crystal & space group & theory & magnetic moment [μB/atom] \\
\hline
Cu2HgO4 & I41/amd & DFT (r2SCAN) & 0.00 \\